First-principles data

- La$_2$GeI$_2$ (space group No. 164), 2D sheet, 2-layer slab: HISS CBM effective mass 0.27 mₑ
- Ga$_4$NP$_2$As(010) slab (space group No. 8), film thickness 9.3 Å: r2SCAN average nearest-neighbour interatomic distance 2.141 Å, z$_{max}$ − z$_{min}$ of the slab's atomic positions 8.096 Å, smallest interatomic separation 1.860 Å
- eta2-AlCu (space group C2/m), Sn substituting for Cu (site 3 of 3), 1 in 15: PBEsol DOS within ~0.4 eV of E$_F$ 0.255 states/eV per atom
- Pt$_2$CuGa (space group No. 123): PBEsol DOS within ~0.4 eV of E$_F$ 0.230 states/eV per atom